Computed values

When the (010) facet of Fe2AgS3 [P2_1/c, no. 14] (9.2 Å thin film) is calculated with HISS (remark: doubtful: this k-mesh is coarse for a metal), the work function is 6.15 eV. We ran PBEsol on the (11-20) surface of Co2NiAl3 [P3m1] (4.0 Å film) and found that its work function is 4.27 eV. When the (101) facet of Ta4FeZn [P4/mcc, no. 124] (7.8 Å thin film) is calculated with LDA, the work function is 4.05 eV. We ran PBEsol on the (110) facet of NbRhSb [F-43m, no. 216] (4.3 Å thin film) and found that its work function is 4.37 eV.